crystal	symmetry	method	ΔE(VB1–VB2) [eV]
C7H8FNO2S	P2_1/c	r2SCAN+rVV10	0.00